DFT results

Task: estimate the PBEsol result for the (001) surface of cubic BaPtAs (13.4 Å film).
Answer: electronic density of states near the Fermi level (within about 0.2 eV) 0.409 states/eV per atom

Q: What does PBEsol give for the (11-20) surface of PbCdTe2 (R-3m) (4.5 Å film)?
A: The EA is 3.91 eV.

Q: What does PBE give for the V_C (q = 0) defect in tetragonal PbGeC2 (P-4m2, #115) (32-atom cell, from the pure elements) (remark: doubtful: it includes the strain energy of another functional's geometry)?
A: The E_f is -0.27 eV.

Q: What does PBEsol give for Sc substituting for Ti in HfTiN2 (P4/mmm) (1 in 8)?
A: The electronic density of states near the Fermi level (within about 0.4 eV) is 0.366 states/eV per atom.

Q: What does r2SCAN give for the (11-20) surface of rhombohedral InGaAsBi (R3m, #160) (6.6 Å film)?
A: The IP is 4.62 eV.

Q: What does PBE give for the (100) surface of CrB-type YSi (4.3 Å film)?
A: The γ_surf is 1.55 J m-2.

Task: estimate the HSE06@PBE result for the (11-20) surface of rhombohedral ordered In0.5Al0.5Sb (R3m, #160) (6.8 Å film).
Answer: calculated VBM–CBM gap 0.64 eV

Q: What does HSE06@PBE give for Se (C2)?
A: The calculated VBM–CBM gap is 1.62 eV.
Experimentally, Se (hexagonal, P3121) has a band gap of 1.74 eV (300 K, direct).

Task: estimate the rigid-ion Morse (force field) result for the (11-20) surface of rhombohedral ScAlO3 (scandium aluminum oxide) (R3m, #160) (8.0 Å film).
Answer: γ_surf 1.88 J m-2

Task: estimate the PBE result for Ga4P3As (Amm2).
Answer: crystallographic density Dx 4.308 g/cc, mean nearest-neighbour (NN) spacing 2.395 angstrom, lattice parameter a 3.936 angstrom, cell length b 7.869 angstrom, c lattice constant 11.12 angstrom and Ga–neighbour distance averaged over the 4 closest atoms 2.409 angstrom

Q: What does PBE give for the (010) surface of orthorhombic ordered PbS0.2Se0.8 (Immm, #71) (9.3 Å film)?
A: The mean nearest-neighbour (NN) spacing is 2.992 angstrom, the height difference between the highest and lowest nuclei in the film is 6.108 angstrom and the minimum distance between any two atoms is 2.879 angstrom.

Task: estimate the PBEsol result for tetragonal ordered Hf0.5Ti0.5O2 (I-4m2, #119).
Answer: volume 12.5 Å3/atom

Task: estimate the LDA result for the (100) surface of WTiO4 (I-4m2) (5.8 Å film).
Answer: electronic density of states near the Fermi level (within about 0.2 eV) 0.394 states/eV per atom

Q: What does PBEsol give for the Sb_Te defect in wurtzite MgTe (1 in 18)?
A: The total magnetization of the cell is 0.998 μB and the maximum local spin moment is 0.219 μB.

Q: What does PBE give for the (010) surface of monoclinic RbBSe3 (P2_1/c, #14) (6.1 Å film)?
A: The calculated lowest direct bandgap is 1.986 eV.

Task: estimate the PBEsol result for rhombohedral ordered Mg3Sb0.5As1.5 (R-3m, #166) (remark: doubtful: the cell and its end members may not have kept one structure).
Answer: mixing energy relative to Mg3As2 and Mg3Sb2 in the Pn-3m structure 2.713 meV per atom